Relaxed structures from a DFT study of interstitial C at the 30° Shockley partial in C (Fd-3m)

They can include metastable forms and reference structures, such as a clean host or a free molecule. Learned potentials proposed many of the starting structures, and made any amorphous part.

The defect in the dipole's cell (C577, charge -2), relaxed in r2SCAN:
577
Lattice="13.4648 -12.3769 0.6472 12.7765 12.3769 -0.4994 0 0 10.0687" pbc="T T T"
C 7.856 5.912 -0.188
C 10.814 3.847 -0.062
C 16.621 4.383 -0.067
C 12.256 5.907 -0.06
C 16.609 5.915 -0.081
C 9.33 6.422 -0.126
C 13.71 6.421 -0.052
C 18.054 6.436 -0.121
C 9.34 7.969 -0.12
C 10.812 8.484 -0.059
C 9.404 1.78 -0.026
C 13.779 1.798 0.016
C 10.85 2.307 -0.019
C 15.215 2.319 -0.003
C 15.182 3.859 -0.039
C 12.268 4.365 -0.047
C 13.716 7.961 -0.041
C 15.167 8.472 -0.046
C 10.846 10.032 -0.016
C 15.19 10.011 -0.011
C 12.321 10.545 0.02
C 8.117 -0.294 0.134
C 12.402 -0.264 0.087
C 9.51 0.235 0.076
C 13.836 0.254 0.07
C 8.143 -1.854 0.208
C 21.358 -0.483 0.188
C 6.736 -3.939 0.316
C 6.735 -2.454 0.305
C 19.849 -2.313 0.318
C 5.278 -4.426 0.378
C 19.836 -3.866 0.36
C 21.352 -1.909 0.374
C 3.849 -1.858 0.466
C 3.883 -0.281 0.557
C 2.501 0.25 0.62
C 2.626 1.814 0.739
C 25.861 -0.264 0.76
C 24.43 0.264 0.787
C 4.127 2.315 0.801
C 4.16 3.861 0.86
C 21.657 2.36 1.032
C 21.68 3.899 1.021
C 5.643 4.356 0.972
C 7.121 6.442 1.034
C 8.607 3.839 1.132
C 18.785 4.422 1.128
C 18.779 5.937 1.115
C 6.025 -0.436 1.201
C 7.183 1.743 1.152
C 20.192 1.946 1.201
C 8.639 2.292 1.183
C 17.378 2.342 1.222
C 13.004 3.852 1.223
C 17.35 3.881 1.183
C 10.071 4.362 1.172
C 14.45 4.37 1.217
C 10.062 5.909 1.156
C 14.437 5.908 1.204
C 11.525 6.423 1.19
C 15.884 6.424 1.187
C 11.533 7.969 1.203
C 15.887 7.956 1.194
C 12.997 8.48 1.225
C 14.582 -0.257 1.337
C 11.661 0.249 1.334
C 16.013 0.265 1.317
C 11.596 1.792 1.266
C 15.951 1.811 1.26
C 13.038 2.311 1.26
C 13.029 10.024 1.266
C 14.488 10.537 1.273
C 11.735 -10.545 1.387
C 13.197 -10.031 1.387
C 13.236 -8.486 1.431
C 14.7 -7.976 1.446
C 13.237 -3.86 1.442
C 13.205 -2.319 1.409
C 10.29 -1.817 1.419
C 14.649 -1.801 1.401
C 10.23 -0.274 1.361
C 18.88 -0.197 1.386
C 7.347 0.202 1.351
C 10.347 -7.963 1.479
C 10.353 -6.429 1.486
C 14.713 -6.431 1.465
C 11.801 -5.914 1.464
C 16.177 -5.921 1.494
C 11.791 -4.376 1.453
C 16.172 -4.371 1.484
C 8.887 -3.881 1.5
C 17.636 -3.851 1.521
C 8.863 -2.345 1.466
C 17.617 -2.299 1.476
C 19.094 -1.747 1.507
C 21.282 -0.086 1.455
C 19.117 -6.456 1.612
C 7.456 -5.933 1.568
C 7.45 -4.414 1.561
C 6.008 -1.907 1.551
C 20.593 -4.369 1.67
C 4.555 -3.913 1.659
C 4.571 -2.391 1.671
C 22.077 -3.867 1.768
C 22.09 -2.305 1.786
C 4.736 0.213 1.791
C 20.109 0.51 1.77
C 23.577 -1.803 1.888
C 1.779 -0.271 1.858
C 0.358 0.258 1.893
C 23.688 -0.235 2.041
C 4.864 1.764 2.055
C 22.328 0.382 2.268
C 22.392 1.909 2.27
C 6.385 2.246 2.299
C 6.385 3.821 2.28
C 7.859 4.352 2.349
C 20.955 4.433 2.311
C 7.857 5.916 2.329
C 19.485 2.502 2.422
C 19.489 3.97 2.388
C 16.609 5.918 2.436
C 9.327 6.43 2.393
C 18.054 6.439 2.397
C 9.335 7.985 2.4
C 9.395 1.779 2.494
C 13.78 1.799 2.532
C 18.082 1.862 2.494
C 10.847 2.304 2.499
C 15.214 2.32 2.513
C 10.813 3.847 2.455
C 15.182 3.861 2.478
C 12.267 4.365 2.469
C 16.621 4.386 2.45
C 12.255 5.908 2.456
C 13.71 6.422 2.463
C 13.718 7.963 2.474
C 10.808 8.493 2.456
C 15.173 8.474 2.469
C 10.835 10.042 2.5
C 15.203 10.016 2.502
C 12.315 10.548 2.537
C 13.908 -10.551 2.629
C 12.408 -0.263 2.603
C 16.711 -0.241 2.613
C 9.471 0.238 2.606
C 13.839 0.255 2.586
C 18.086 0.286 2.582
C 11.046 -9.991 2.692
C 15.382 -10.036 2.652
C 11.075 -8.464 2.718
C 15.422 -8.493 2.704
C 12.522 -7.959 2.703
C 12.531 -6.423 2.717
C 13.984 -5.913 2.719
C 9.619 -4.385 2.746
C 13.974 -4.372 2.71
C 11.059 -3.864 2.713
C 15.428 -3.858 2.721
C 11.029 -2.326 2.679
C 15.394 -2.316 2.684
C 8.12 -1.835 2.729
C 12.464 -1.806 2.656
C 16.84 -1.789 2.691
C 8.026 -0.302 2.661
C 16.898 -7.989 2.752
C 8.183 -6.431 2.804
C 16.913 -6.437 2.77
C 9.628 -5.915 2.759
C 18.384 -5.924 2.834
C 18.386 -4.358 2.817
C 6.716 -3.896 2.837
C 6.702 -2.352 2.825
C 5.275 -4.415 2.895
C 19.863 -3.824 2.883
C 19.869 -2.239 2.855
C 3.884 -1.858 2.98
C 21.38 -1.723 3.045
C 3.989 -0.301 3.061
C 2.55 0.245 3.117
C 2.639 1.81 3.249
C 25.863 -0.26 3.281
C 24.443 0.272 3.318
C 20.208 0.506 3.334
C 4.134 2.309 3.312
C 4.164 3.86 3.373
C 21.569 -0.153 3.455
C 21.67 2.442 3.542
C 5.645 4.356 3.487
C 20.23 1.968 3.625
C 8.604 3.836 3.65
C 21.68 3.944 3.55
C 18.775 5.948 3.646
C 7.122 6.445 3.55
C 7.162 1.735 3.679
C 8.633 2.286 3.702
C 17.364 2.351 3.748
C 13.004 3.852 3.74
C 17.344 3.89 3.71
C 10.07 4.359 3.687
C 14.449 4.37 3.734
C 18.777 4.439 3.663
C 10.062 5.906 3.67
C 14.436 5.908 3.72
C 11.526 6.422 3.704
C 15.882 6.424 3.705
C 11.536 7.968 3.716
C 15.886 7.954 3.712
C 13 8.479 3.739
C 18.928 -0.187 3.827
C 11.664 0.249 3.844
C 15.99 0.266 3.85
C 11.597 1.792 3.781
C 15.941 1.814 3.786
C 13.038 2.311 3.776
C 13.033 10.022 3.777
C 14.494 10.537 3.783
C 11.746 -10.533 3.912
C 13.204 -10.024 3.908
C 13.239 -8.481 3.95
C 13.203 -2.318 3.928
C 10.292 -1.816 3.931
C 14.644 -1.801 3.921
C 10.236 -0.272 3.868
C 14.57 -0.256 3.868
C 7.272 0.2 3.935
C 14.702 -7.972 3.964
C 10.352 -7.943 3.999
C 10.356 -6.418 4.006
C 14.715 -6.428 3.982
C 11.803 -5.908 3.982
C 16.179 -5.917 4.011
C 11.791 -4.373 3.972
C 16.173 -4.368 4.001
C 8.888 -3.88 4.011
C 13.237 -3.858 3.96
C 17.639 -3.843 4.037
C 8.864 -2.344 3.978
C 17.61 -2.291 3.993
C 19.082 -1.732 4.019
C 19.12 -6.453 4.128
C 7.454 -5.927 4.08
C 7.45 -4.412 4.069
C 20.596 -4.361 4.188
C 4.551 -3.916 4.181
C 4.562 -2.398 4.207
C 5.984 -1.905 4.161
C 22.077 -3.865 4.294
C 22.104 -2.313 4.348
C 23.593 -1.811 4.422
C 1.797 -0.272 4.361
C 4.66 0.219 4.373
C 0.379 0.258 4.395
C 5.971 -0.433 4.522
C 23.694 -0.24 4.569
C 4.843 1.774 4.583
C 22.255 0.329 4.684
C 22.357 1.883 4.751
C 6.378 2.257 4.819
C 6.382 3.824 4.798
C 20.956 4.439 4.831
C 7.857 5.913 4.844
C 19.524 2.397 4.919
C 19.509 3.926 4.899
C 7.858 4.351 4.865
C 9.33 6.421 4.906
C 18.051 6.443 4.918
C 9.341 7.973 4.914
C 9.404 1.779 5.008
C 18.11 1.845 5
C 10.851 2.305 5.014
C 15.209 2.322 5.034
C 10.815 3.845 4.97
C 15.179 3.862 4.997
C 12.268 4.364 4.985
C 16.617 4.389 4.971
C 12.257 5.905 4.971
C 16.607 5.919 4.956
C 13.711 6.42 4.98
C 13.719 7.96 4.991
C 10.818 8.482 4.971
C 15.169 8.471 4.987
C 10.858 10.027 5.017
C 15.193 10.01 5.02
C 13.919 -10.55 5.142
C 12.399 -0.263 5.123
C 16.757 -0.24 5.114
C 9.51 0.235 5.111
C 13.829 0.255 5.107
C 18.19 0.3 5.074
C 13.775 1.799 5.051
C 12.333 10.543 5.05
C 11.039 -10.008 5.203
C 15.389 -10.037 5.167
C 11.068 -8.469 5.236
C 15.426 -8.493 5.219
C 12.521 -7.963 5.221
C 12.53 -6.424 5.235
C 13.985 -5.913 5.236
C 13.974 -4.371 5.228
C 11.057 -3.862 5.231
C 15.429 -3.856 5.238
C 11.025 -2.324 5.198
C 15.395 -2.313 5.201
C 8.143 -1.853 5.242
C 12.461 -1.805 5.175
C 16.845 -1.786 5.207
C 8.117 -0.293 5.168
C 16.9 -7.99 5.267
C 8.178 -6.422 5.327
C 16.913 -6.437 5.286
C 9.627 -5.911 5.278
C 18.384 -5.926 5.35
C 9.616 -4.381 5.265
C 18.383 -4.36 5.333
C 6.735 -2.453 5.34
C 5.277 -4.422 5.415
C 6.735 -3.937 5.352
C 19.857 -3.829 5.397
C 19.856 -2.248 5.379
C 3.851 -1.859 5.499
C 21.383 -1.77 5.601
C 3.887 -0.281 5.589
C 2.509 0.25 5.65
C 25.89 -0.265 5.782
C 24.477 0.263 5.815
C 2.63 1.815 5.772
C 4.129 2.316 5.834
C 21.517 -0.204 5.887
C 4.161 3.862 5.893
C 21.668 2.408 6.046
C 5.643 4.355 6.005
C 21.68 3.925 6.061
C 7.122 6.438 6.064
C 6.026 -0.435 6.236
C 7.183 1.743 6.186
C 20.228 1.921 6.169
C 8.639 2.291 6.217
C 8.608 3.836 6.165
C 17.349 3.884 6.221
C 10.073 4.355 6.202
C 18.784 4.426 6.169
C 10.066 5.896 6.184
C 14.437 5.908 6.239
C 18.778 5.942 6.157
C 11.529 6.417 6.22
C 15.883 6.425 6.224
C 11.541 7.96 6.233
C 15.887 7.957 6.229
C 11.595 1.791 6.301
C 15.949 1.812 6.297
C 13.037 2.311 6.295
C 17.375 2.346 6.258
C 13.004 3.852 6.258
C 14.449 4.37 6.253
C 13.003 8.475 6.257
C 13.04 10.019 6.296
C 14.496 10.535 6.304
C 11.756 -10.541 6.42
C 13.21 -10.027 6.42
C 13.204 -2.318 6.445
C 14.646 -1.801 6.437
C 10.229 -0.273 6.397
C 14.579 -0.257 6.376
C 18.896 -0.2 6.362
C 7.347 0.202 6.385
C 11.66 0.25 6.37
C 16.007 0.266 6.356
C 13.241 -8.484 6.465
C 10.351 -7.953 6.515
C 14.703 -7.974 6.48
C 10.355 -6.422 6.523
C 14.715 -6.43 6.499
C 11.802 -5.91 6.499
C 16.178 -5.919 6.528
C 11.791 -4.374 6.489
C 16.171 -4.371 6.518
C 8.887 -3.879 6.536
C 13.237 -3.859 6.477
C 8.862 -2.344 6.502
C 17.604 -2.299 6.51
C 10.29 -1.815 6.455
C 19.063 -1.751 6.54
C 20.222 0.446 6.474
C 19.119 -6.456 6.645
C 7.454 -5.927 6.608
C 7.45 -4.411 6.599
C 17.634 -3.849 6.554
C 6.008 -1.907 6.586
C 20.597 -4.374 6.7
C 4.555 -3.912 6.695
C 4.571 -2.39 6.706
C 22.083 -3.887 6.798
C 22.115 -2.34 6.84
C 4.737 0.213 6.825
C 23.621 -1.831 6.923
C 1.792 -0.272 6.888
C 0.381 0.255 6.919
C 23.756 -0.263 7.037
C 22.372 0.269 7.058
C 4.864 1.764 7.09
C 22.392 1.851 7.227
C 6.385 2.245 7.334
C 6.384 3.818 7.314
C 20.959 4.426 7.345
C 19.51 2.445 7.425
C 19.503 3.937 7.411
C 7.859 4.347 7.382
C 7.857 5.905 7.36
C 9.334 6.408 7.416
C 18.055 6.438 7.434
C 9.348 7.944 7.421
C 9.395 1.778 7.529
C 18.102 1.846 7.515
C 10.847 2.303 7.534
C 10.813 3.844 7.489
C 15.183 3.86 7.514
C 12.267 4.364 7.504
C 16.622 4.384 7.487
C 12.257 5.905 7.49
C 16.61 5.917 7.472
C 13.711 6.421 7.499
C 13.72 7.962 7.51
C 10.821 8.471 7.486
C 15.174 8.474 7.505
C 10.863 10.015 7.53
C 15.205 10.015 7.537
C 12.409 -0.263 7.639
C 16.74 -0.243 7.636
C 9.47 0.238 7.642
C 13.842 0.255 7.623
C 18.136 0.285 7.587
C 13.781 1.799 7.568
C 15.217 2.319 7.55
C 12.334 10.538 7.566
C 13.917 -10.552 7.661
C 11.051 -10.019 7.707
C 15.387 -10.037 7.686
C 11.071 -8.477 7.749
C 15.424 -8.494 7.738
C 12.521 -7.967 7.736
C 13.974 -4.373 7.745
C 11.059 -3.864 7.748
C 11.029 -2.326 7.715
C 15.394 -2.316 7.718
C 12.465 -1.806 7.692
C 16.842 -1.79 7.726
C 8.026 -0.301 7.696
C 16.898 -7.991 7.786
C 8.183 -6.434 7.842
C 12.529 -6.427 7.752
C 16.912 -6.439 7.804
C 9.628 -5.916 7.795
C 13.984 -5.915 7.753
C 9.618 -4.386 7.782
C 18.383 -4.367 7.849
C 15.428 -3.859 7.756
C 8.12 -1.834 7.765
C 18.383 -5.93 7.867
C 5.275 -4.415 7.932
C 6.716 -3.895 7.874
C 19.859 -3.844 7.908
C 6.701 -2.351 7.862
C 19.865 -2.271 7.883
C 3.885 -1.857 8.016
C 21.417 -1.811 8.069
C 3.989 -0.301 8.097
C 21.646 -0.24 8.228
C 2.551 0.245 8.153
C 20.305 0.404 8.218
C 25.889 -0.267 8.298
C 24.484 0.252 8.326
C 2.639 1.809 8.285
C 4.133 2.307 8.347
C 4.162 3.856 8.408
C 21.682 2.376 8.544
C 5.643 4.351 8.521
C 20.267 1.879 8.602
C 21.687 3.904 8.57
C 7.119 6.431 8.58
C 7.16 1.736 8.713
C 8.632 2.286 8.737
C 8.604 3.835 8.684
C 17.353 3.878 8.741
C 10.071 4.356 8.722
C 18.788 4.414 8.689
C 10.063 5.901 8.705
C 18.781 5.934 8.676
C 11.527 6.419 8.741
C 15.883 6.423 8.74
C 15.885 7.954 8.748
C 19.015 -0.22 8.822
C 11.597 1.792 8.816
C 15.955 1.809 8.817
C 13.039 2.311 8.811
C 17.382 2.338 8.778
C 13.004 3.852 8.775
C 14.45 4.369 8.769
C 14.437 5.907 8.756
C 11.538 7.963 8.754
C 13.001 8.477 8.776
C 13.035 10.021 8.815
C 14.493 10.537 8.821
C 11.751 -10.553 8.936
C 13.204 -10.03 8.938
C 10.236 -0.272 8.903
C 14.584 -0.258 8.9
C 11.664 0.249 8.879
C 16.016 0.264 8.88
C 13.238 -8.487 8.983
C 10.351 -7.962 9.029
C 14.7 -7.976 8.998
C 10.355 -6.428 9.039
C 14.713 -6.431 9.016
C 11.802 -5.914 9.016
C 16.177 -5.921 9.045
C 11.791 -4.376 9.006
C 16.172 -4.372 9.034
C 8.888 -3.882 9.046
C 13.237 -3.86 8.995
C 8.864 -2.345 9.013
C 13.205 -2.319 8.963
C 17.616 -2.299 9.02
C 10.292 -1.816 8.966
C 14.649 -1.801 8.956
C 19.092 -1.764 9.047
C 7.271 0.201 8.97
C 7.456 -5.935 9.114
C 7.451 -4.415 9.104
C 17.637 -3.853 9.07
C 19.116 -6.462 9.161
C 20.592 -4.39 9.215
C 4.551 -3.916 9.217
C 4.561 -2.398 9.243
C 5.983 -1.904 9.197
C 22.09 -3.924 9.29
C 22.118 -2.421 9.299
C 23.617 -1.846 9.432
C 1.791 -0.273 9.401
C 4.658 0.219 9.41
C 0.37 0.255 9.433
C 23.74 -0.28 9.539
C 22.338 0.21 9.474
C 5.97 -0.433 9.559
C 4.842 1.773 9.619
C 22.354 1.796 9.752
C 6.381 3.823 9.833
C 6.378 2.257 9.854
C 19.521 3.893 9.921
C 7.857 4.351 9.901
C 20.962 4.408 9.857
C 18.126 1.827 10.031
C 19.538 2.343 9.957
C 16.79 -0.245 10.144
C 18.246 0.297 10.11
C 13.912 -10.554 10.177
C 11.026 -10.037 10.227
C 15.385 -10.04 10.202
C 11.026 -2.326 10.232
C 15.402 -2.313 10.235
C 12.462 -1.807 10.209
C 16.859 -1.788 10.24
C 11.06 -8.488 10.266
C 15.423 -8.497 10.254
C 12.515 -7.973 10.253
C 16.896 -7.995 10.302
C 12.527 -6.43 10.268
C 16.909 -6.445 10.321
C 9.627 -5.92 10.31
C 13.983 -5.916 10.27
C 9.616 -4.386 10.298
C 13.975 -4.373 10.262
C 11.057 -3.865 10.265
C 15.431 -3.858 10.272
C 8.181 -6.439 10.356
C 18.376 -5.937 10.384
C 18.377 -4.382 10.367
